DFT results

formula & symmetry & case & method & remark & result \\
\hline
gas-phase abstraction Pt(MeCp)(CH3)3 + CF3 → Pt(cyclo[C(CH2)CHCHCHCH])(CH3)3 + CHF3 & - & - & ωB97X-D3(BJ) & - & R_C–H (reacting bond in reactant 1) 1.10 angstrom; Mayer bond order of the reacting C-H bond in the first reactant 0.95; Hirshfeld partial charge on the Pt atom of the first reactant 0.49 e; Hirshfeld charge q(C) at the first reactant's reaction site -0.11 e \\
standard-density a-SiO$_{2}$ network prepared by the bond-switch technique & - & one HCl molecule, diffusion bottleneck in a single cell, its center 2.49 Å from the closest atom of the guest-free glass, closest contact d(H–O) = 2.55 Å & rev-vdW-DF2 on r2SCAN+rVV10 geometries & not checked against measurements; the glass is a bond-switching model; the gas only turns or shifts at the saddle; the top is approximate, as no saddle converged & percolation barrier for permeation through the glass, measured from the free gas 0.49 eV; energy barrier for diffusion along the easiest path through the glass (highest point minus lowest-energy site) 0.90 eV \\
α-Al2O3 & R-3c & Tc on Al's site, net spin 1 μB at charge +3 and 2 μB at charge +2 & HSE06 & such energies were too low in their lab check & vertical PL energy, conduction band electron captured by the defect at q = +3 6.72 eV; vertical valence-band-to-defect transition energy, initial charge +3 1.40 eV \\
T-phase (P4mm) BaTiO$_{3}$ (001) layer between two grounded Pt (001) contacts & - & 17 cation planes thick, ending in TiO2, fcc Pt strained to fit the film, abrupt single-domain model, with Sn in place of all the outermost cations at its top interface, polarized toward the top interface, reached by spontaneous reversal from the opposite polarity, planes counted from the interface that the polarization points away from & r2SCAN+rVV10 & not checked against measurements & local cation–anion polar displacement normal to the interface at cation plane 1 0.08 angstrom; local cation–anion polar displacement normal to the interface at cation plane 2 0.18 angstrom; local cation–anion polar displacement normal to the interface at cation plane 3 0.18 angstrom; local cation–anion polar displacement normal to the interface at cation plane 4 0.18 angstrom; local cation–anion polar displacement normal to the interface at cation plane 5 0.18 angstrom; local cation–anion polar displacement normal to the interface at cation plane 6 0.18 angstrom \\
Cl at the coincidence interface of Cu(111) with Mo(110) & - & one solute atom per 1.11 nm², matched at 10:8 surface cells, rotated by 5.3°, Mo strained by 0.3% and -1.7% & r2SCAN & this method missed its lab check; an idealized interface, with no sites tried inside the Mo; the conductor would break within itself first & Rice-Wang ΔW$_{sep}$ per solute, solute retained on the cleaved Mo surface (< 0 embrittling) -4.24 eV; solute-induced change in work of separation, with the solute on the Mo side after fracture -0.61 J/m2 \\
Si(110) with adsorbed H covering the rest of the surface & - & band of the Ge-H stretch of GeH2 bonded to Ge and Si (2 modes per cell) at the reacting site after the step Ge2H6(g) → Ge2H5* + H* (at two bonded surface atoms (bare Si and bare Si)), in-plane cell area of 1.3 nm² & r2SCAN+rVV10 & not checked against measurements; the product may have lower forms & integrated IR absorption intensity per cell, polarised along the surface normal 4.3 km/mol \\
amorphous Ga-Zn mixed oxide with a molar Ga-to-Zn ratio of 2:1 & - & O atom (bonded to 3 Ga at 1.87 to 1.93 Å) (the higher in coupling of 2 such), sample 6, generated by quenching, no defect introduced & r2SCAN with semicore states & such values missed their lab check; a learned potential made the glass & oxygen-17 quadrupolar coupling C_Q 6.00 MHz \\
a-In-Zn-O (In:Zn = 1:3) containing an Cl_i defect & - & - & DD-PBE0 & a learned potential made the glass; not checked against measurements; a lower hop is often missed; one hop doesn't show how mobile it is & σ(E$_{m}$,min) over sites, Cl single hop, q = -1 0.59 eV \\
the aqueous cleavage of the Si-N bond of Si(NH2)F2-N(SiH3)2 (a cluster model of silicon nitride) by HF with H3PO4 & - & 3 further explicit waters, etchant at 1 mol/L, its parts already together, associative path & ωB97M-V/SMD//B3LYP-D4 & this method missed its lab check; a structure keeps a stray imaginary mode & relative electronic energy of the second intermediate (adduct, separated reactants set to zero) -121.5 kJ mol⁻¹ \\
hexagonal lanthanum sesquioxide & - & substitutional yttrium on the lanthanum site neighboring an oxygen vacancy defect, charge 0, on the O site with 6 La at 2.73 Å, atom: Y with 6 O at 2.22 to 2.80 Å, part of the defect & HSE06 ΔSCF on r2SCAN geometries & such values missed their lab check, which had only other elements & ΔE$_{B}$(Y 3d) relative to Y_La (q = 0) -0.59 eV \\
an α-In2Se3-type monolayer of In2Se2Te (Se-In-Se-In-Te from the bottom) & - & the polar form is the one with its fourfold metal below, uniform polarization reversal at fixed lattice & PBEsol & not checked against measurements; rough, as the gap is nearly or fully closed; the gap closes away from the polar form, so it's sensitive to the k-mesh & polar-to-reversed switching barrier 71.83 meV per 5-atom cell; backward polarization reversal barrier from the reversed form 68.69 meV per 5-atom cell \\
gas-phase DEA of Mg(OH)(hfac) releasing the hfac⁻ anion and neutral Mg(OH) & - & hfac: hexafluoroacetylacetonato & PBE0-D3(BJ)//ωB97X-D3(BJ) & not checked against measurements & 0 K thermochemical limit for the reaction 1.24 eV \\